We ran DFT (r2SCAN) on LaThB4C2 (R-3m) and found that its shear modulus is 120 GPa and its Young's modulus is 289 GPa.
We ran r2SCAN+rVV10 on Sb5 Sc4 Zn1 (I4/m, No. 87) and found that its shear modulus is 28 GPa and its Young's modulus is 73 GPa.
When V2O5 (Ama2) is calculated with DFT (r2SCAN), the shear modulus is 32 GPa and the Young's modulus is 78 GPa.
We ran r2SCAN+rVV10 on La2 Se3 (Pnma, No. 62) and found that its shear modulus is 32 GPa and its Young's modulus is 82 GPa.